gaseous CoF2(NH2), name: amidodifluorocobalt / CCSD(T)//ωB97X-D3(BJ) (remark: not checked against measurements) / ionisation energy (vertical): 10.55 eV / VEA: 2.50 eV
gaseous SH(NEt2), name: (diethylamido)hydridosulfur / PBE0-D3(BJ)//ωB97X-D3(BJ) (remark: not checked against measurements) / ionisation energy (vertical): 8.74 eV / IP_ad: 7.40 eV / adiabatic electron affinity (optimised anion fragmented but still loosely held together): 0.27 eV / anion VDE (anion is a weakly bound complex of fragments): 2.57 eV
gaseous WO2(OMe), name: methoxodioxotungsten / r²SCAN-D4//ωB97X-D3(BJ) (remark: not checked against measurements) / ionisation energy (vertical): 9.30 eV / IP_ad: 8.64 eV / VEA: 1.65 eV / EA (adiabatic): 1.84 eV / vertical detachment energy (VDE) of the anion: 1.99 eV
gaseous TeH(CF3), name: hydrido(trifluoromethyl)tellurium / PBE0-D3(BJ)//ωB97X-D3(BJ) (remark: not checked against measurements) / ionisation energy (vertical): 9.32 eV / IP_ad: 9.13 eV / EA (adiabatic): 0.71 eV / vertical detachment energy (VDE) of the anion: 1.91 eV
gaseous ZnHEt, name: ethylhydridozinc / B2GP-PLYP-D3(BJ)//ωB97X-D3(BJ) (remark: not checked against measurements) / ionisation energy (vertical): 9.38 eV / IP_ad: 8.77 eV
gaseous TiCl3, name: titanium trichloride / r²SCAN-D4//ωB97X-D3(BJ) / ionisation energy (vertical): 8.87 eV
gaseous CoH, name: cobalt monohydride / r²SCAN-D4//ωB97X-D3(BJ) (remark: not checked against measurements) / ionisation energy (vertical): 8.18 eV / IP_ad: 8.19 eV / VEA: 0.72 eV
gaseous SnH2(NH2)2, name: diamidodihydridotin / B2GP-PLYP-D3(BJ)//ωB97X-D3(BJ) (remark: not checked against measurements) / ionisation energy (vertical): 9.01 eV / IP_ad: 8.46 eV